Relaxed structures from a DFT study of a free-standing (010) film of 6 cation layers cut from monoclinic (P21/c) ZrO2; with 2 × (O replaced by NH) on each face per 27 Å² cell

They can include metastable forms, forms that only their symmetry keeps from distorting, and reference structures, such as a clean host or a free molecule. Many lattices were held, and may come from another functional. Learned potentials proposed many of the starting structures, and made any amorphous part.

A film (4 H, 4 N, 20 O and 12 Zr atoms), relaxed in r2SCAN+rVV10:
40
Lattice="5.1297 0 0 0.84 5.2242 0 0 0 30.8" pbc="T T F"
H 2.855 4.912 6.99
H 3.282 0.675 7.183
N 2.597 0.125 7.704
O 5.503 2.627 7.977
Zr 1.454 1.461 9.184
Zr 4.455 3.863 9.155
O 5.107 0.051 9.86
N 2.958 2.661 9.904
O 2.57 0.035 10.501
O 5.528 2.748 10.648
Zr 3.987 1.289 11.425
Zr 1.929 4.011 11.494
O 0.581 0.664 12.358
O 3.193 2.743 12.661
O 3.073 0.183 13.031
O 0.851 3.416 13.171
Zr 1.685 1.59 13.898
Zr 4.336 3.843 14.339
O 5.07 1.852 14.967
O 2.714 2.818 15.352
O 2.305 0.212 15.487
O 5.502 4.471 15.864
Zr 3.912 1.234 16.502
Zr 2.119 4.194 16.938
O 0.383 0.749 17.723
O 3.593 2.864 17.74
O 2.764 0.166 18.195
O 1.048 3.232 18.48
Zr 1.442 1.33 19.392
Zr 4.462 3.92 19.381
O 3.014 2.609 20.235
O 5.1 0.085 20.283
N 2.535 0.013 20.964
O 5.531 2.625 20.973
Zr 3.941 1.329 21.691
Zr 1.983 3.905 21.666
O 2.967 2.648 22.866
N 5.921 5.189 23.145
H 5.289 4.628 23.717
H 0.544 0.46 23.81
